Calculated properties

1. hexagonal cadmium sulfide (space group #186): r2SCAN and r2SCAN+rVV10 largest linear electro-optic coefficient 3.28 pm/V, largest EO figure of merit n³r 41.8 pm/V, largest n³r divided by the dielectric constant along the field 4.66 pm/V